Simulation summary

r2SCAN run on Zn2As2O7 in C2/c finished: hole effective mass along the b axis = 1.1 m0, hole eff. mass (4° from [10−1]) = 1.7 m0, hole effective mass at 28° from the c* axis = 20 m0
r2SCAN run on SrAcAl3O7 in Cmm2 finished: hole effective mass along the b axis = 3.3 m0, hole effective mass along the c axis = 5.1 m0, hole effective mass along [100] = 25 m0
r2SCAN run on TlRe6Se8Cl3 in P-1 finished: hole effective mass at 19° from the c* axis = 1.3 m0, hole eff. mass (18° from a) = 7.4 m0, hole mass m_h at 4° off the b-axis = 20 m0
r2SCAN+U run on MoPO4 in Cmcm finished: hole effective mass along the b axis = 3.8 m0, hole effective mass along [100] = 4.9 m0, hole effective mass along the c axis = 5.3 m0
r2SCAN run on Ca2VN3 in Cmc21 finished: hole effective mass along the c axis = 1.6 m0, hole effective mass along the b axis = 3.3 m0, hole effective mass along [100] = 6.9 m0
r2SCAN+rVV10 run on AuInTe2 in P-1 finished: hole eff. mass (22° from [111]) = 0.30 m0, hole eff. mass (24° from [10−1]) = 1.3 m0, hole eff. mass (10° from [1−11]) = 2.4 m0
r2SCAN run on MgGa2GeN4 in I-42m finished: m_h (∥ ab) = 1.1 m0, hole effective mass along the c axis = 1.0 m0
r2SCAN+U run on Ba2CrZrO6 in I4/mmm finished: m_h (∥ ab) = 4.4 m0, hole effective mass along the c axis = 2.2 m0
r2SCAN+U+rVV10 run on Tl3WI2Br6 in P-1 finished: hole mass m_h at 13° off the b-axis = 1.5 m0, hole effective mass m_h* at 15° from the (100) normal = 7.8 m0, hole effective mass at 7° from the c* axis = 14 m0
r2SCAN run on NaYSi2O6 in P21/c finished: hole eff. mass (15° from a) = 3.9 m0, hole effective mass at 15° from the c* axis = 6.6 m0, hole effective mass along the b axis = 14 m0
r2SCAN+rVV10 run on NaH2Cl3 in P21/m finished: hole effective mass along the b axis = 1.2 m0, hole effective mass along [100] = 5.6 m0
r2SCAN+U run on La3BiMn8O20 in Pm finished: hole eff. mass (3° from [101]) = 15 m0, hole effective mass along the b axis = 36 m0
r2SCAN run on Ra(OH)Br in Pnma finished: hole effective mass along the b axis = 1.5 m0, hole effective mass along the c axis = 2.7 m0, hole effective mass along [100] = 3.5 m0
r2SCAN+rVV10 run on PbN2I2 in C2/m finished: hole effective mass along [100] = 1.2 m0, hole effective mass along the b axis = 1.5 m0, hole effective mass along the c axis = 35 m0
r2SCAN+rVV10 run on C4H8AgN3S in P21/m finished: hole effective mass along the b axis = 8.9 m0, hole eff. mass (10° from [10−1]) = 11 m0, hole eff. mass (11° from [101]) = 14 m0
r2SCAN run on Li2SrSiS4 in I-42m finished: m_h (∥ ab) = 0.80 m0, hole effective mass along the c axis = 1.2 m0
r2SCAN+rVV10 run on KSbH2Br8 in P-1 finished: hole eff. mass (8° from [1−11]) = 2.5 m0, hole eff. mass (17° from [110]) = 3.8 m0, hole eff. mass (4° from [011]) = 10 m0
r2SCAN run on marcasite-type NiSe2 in Pnnm finished: hole effective mass along the b axis = 0.40 m0, hole effective mass along [100] = 0.54 m0, hole effective mass along the c axis = 1.4 m0
r2SCAN+U+rVV10 run on TlCoScCl6 in C2 finished: m_h at 18° to [001] = 0.91 m0, hole effective mass along the b axis = 2.2 m0, hole effective mass m_h* at 18° from the (100) normal = 3.4 m0
r2SCAN run on K2BaRuO4 in I-4m2 finished: m_h (∥ ab) = 10 m0, hole effective mass along the c axis = 4.4 m0
r2SCAN run on SrCu2GeSe4 in Ama2 finished: hole effective mass along [100] = 0.44 m0, hole effective mass along the c axis = 3.0 m0, hole effective mass along the b axis = 3.9 m0
r2SCAN+rVV10 run on C2H6K3O8P in P-1 finished: hole mass m_h at 14° off the b-axis = 44 m0
r2SCAN+rVV10 run on MgHgSn2P4 in I-4 finished: m_h (∥ ab) = 0.53 m0, hole effective mass along the c axis = 0.51 m0
r2SCAN+rVV10 run on Ge2Se3S in Cm finished: m_h at 11° to [001] = 1.4 m0, hole effective mass along the b axis = 1.8 m0, hole effective mass m_h* at 11° from the (100) normal = 2.5 m0
r2SCAN run on RbCuHgF6 in Imma finished: hole effective mass along [100] = 1.5 m0, hole effective mass along the b axis = 6.4 m0, hole effective mass along the c axis = 6.9 m0
r2SCAN run on K2TlScF6 in R-3 finished: m_h (∥ ab) = 2.3 m0, hole effective mass along the c axis = 2.6 m0
r2SCAN+rVV10 run on Tl2HgPuS4 in P2/m finished: hole eff. mass (6° from [101]) = 0.30 m0, hole effective mass along the b axis = 0.56 m0, hole eff. mass (14° from [10−1]) = 3.9 m0
r2SCAN+rVV10 run on Y2NICl2 in C2/m finished: hole effective mass along the b axis = 1.1 m0
r2SCAN+U+rVV10 run on KNaCoCl4 in P21/m finished: hole effective mass along the b axis = 10 m0, hole eff. mass (2° from a) = 24 m0, hole effective mass at 2° from the c* axis = 34 m0
r2SCAN run on Sr2N2Br in C2/c finished: hole effective mass along the b axis = 2.3 m0, hole effective mass at 29° from the c* axis = 6.3 m0, hole eff. mass (6° from [10−1]) = 14 m0
r2SCAN run on Y12SnSi4S28 in P1 finished: hole effective mass along [100] = 1.9 m0, hole effective mass at 26° from the c* axis = 28 m0, m_h* (8° from b*) = 39 m0
r2SCAN run on ilmenite-type ZnGeO3 in R-3 finished: m_h (∥ ab) = 4.6 m0, hole effective mass along the c axis = 1.8 m0